[SevenNet-0 (machine-learned potential)] MgRh₂NiC [P4/mmm], neutral Vac_Rh center, 30-atom supercell, referenced to the pure elements: formation energy E_f = 1.0 eV
[DFT (PBEsol)] Zr₆VGa₂ [P6̄2m]: unit-cell parameter a = 7.533 angstrom, unit-cell parameter c = 3.620 angstrom, D_calc = 6.885 g cm⁻³, average nearest-neighbour interatomic distance = 2.785 angstrom, separation of the closest pair of atoms = 2.643 angstrom
[DFT (PBEsol)] Mg₃Ag₃Zn₂ [P1̄], Pd_Ag center (8-fold site), 1 of 12 replaced: density of states within about 0.4 eV of the Fermi energy = 0.272 states/eV per atom
[DFT (PBEsol)] Nb3Au2 [I4/mmm], Ti substituting for Nb (next to 2 Au and 12 Nb), 1 in 15: density of states within about 0.4 eV of the Fermi energy = 0.691 states/eV per atom
[DFT (PBEsol)] CaTiNbIr₂ [I4̄m2]: density of states within about 0.4 eV of the Fermi energy = 0.641 states/eV per atom
[DFT (PBEsol)] PtAu [Cmmm]: density of states within about 0.2 eV of the Fermi energy = 0.580 states/eV per atom, mean Fermi speed = 6.827 10⁵ m/s
[HSE06+D3] silicon phosphide [R3̄m], freestanding sheet, 3-layer: valence band maximum below the vacuum level = 5.7 eV
[DFT (PBEsol)] In5N3As2 [R-3m]: formation enthalpy = 0.2 eV atom⁻¹
[rev-vdW-DF2] TiGeTe₆ [C2/m], freestanding sheet, 2-layer: average electron effective mass = 0.12 m0
[vdW-DF2] YAgSnTe3 [P21/m], (110) surface, 7.6 Å film (remark: doubtful: it includes the strain energy of another functional's geometry): surface energy σ = 0.3 J/m²
[DFT-LDA] CdAl₂SnO₆ [R3], neutral Al_Sn center, 40 atoms per supercell (remark: doubtful: the moment doesn't fit the electron count, so bands are partly filled on this k-mesh): calculated max. energy gap near E_F = 2.370 eV, calculated E_LUMO − E_HOMO = 0.000 eV
[vdW-DF-cx] VIr₃In₂(1 0 1) surface [P4/mmm], slab thickness = 5.6 Å: electron work function = 4.2 eV
[r2SCAN-L] Zr₂TiCu [P4/mmm] (remark: doubtful: it includes the strain energy of another functional's geometry): formation enthalpy = -0.1 eV atom⁻¹
[r2SCAN meta-GGA] Nb5SiAs2 [C2/c], neutral Nb-on-As antisite, 32-atom cell: mean outward NN displacement Δr around the defect = 0.043 angstrom, maximum host-atom displacement Δr_max = 0.177 angstrom
[DFT (PBEsol)] Ti₂MnFe [Fm3̄m]: density of states within about 0.2 eV of the Fermi energy = 0.746 states/eV per atom, mean Fermi speed = 3.760 10⁵ m/s, spin polarization near E_F = -26.71 %, largest local magnetic moment (spin contribution) = 0.417 Bohr magnetons
[DFT (PBEsol)] ZnAl₂SeTe₃ [P1]: mean clamped-ion dielectric constant = 8.232, static refractive index n(0) averaged over directions = 2.869
[DFT (PBEsol)] arsenic trioxide, neutral Vac_O center (site 2 of 3) in a sheet, 20 atoms per supercell: calculated max. energy gap near E_F = 2.570 eV, calculated E_LUMO − E_HOMO = 2.570 eV
[r2SCAN meta-GGA] Sc₂CuAl [P4/mmm], neutral Vac_Sc center, 32 atoms per supercell: density of states within about 0.4 eV of the Fermi energy = 0.635 states/eV per atom
[r2SCAN+SOC] Ca₆LaTe₈ [I4/mmm], neutral Laᵢ center, 30-atom supercell, referenced to the pure elements (remark: doubtful: it includes the strain energy of another functional's geometry): formation energy E_f = -4.8 eV
[HSE06 hybrid DFT] hexagonal ditantalum nitride [P3̄1m], S_N center (site 2 of 2), 1 of 9 replaced: density of states within about 0.4 eV of the Fermi energy = 0.323 states/eV per atom
[r2SCAN+rVV10] Pb2Sn2S3Te [Amm2]: hole eff. mass (directional harmonic avg.) = 0.114 m0
[HSE06 hybrid DFT] CaSc₂Zn₉(1 0 0) surface [C2/m], slab thickness = 8.5 Å: density of states within about 0.2 eV of the Fermi energy = 0.520 states/eV per atom
[r2SCAN+D3(BJ)-ATM] VSn3S6Se2 [Cm]: calculated max. energy gap near E_F = 0.317 eV, calculated E_LUMO − E_HOMO = 0.317 eV
[r2SCAN meta-GGA] Pd4Ni [I4/m]: D_calc = 11.28 g cm⁻³, average nearest-neighbour interatomic distance = 2.698 angstrom, unit-cell parameter a = 6.087 angstrom, unit-cell parameter c = 3.849 angstrom, average distance from Pd to its 12 nearest neighbors = 2.724 angstrom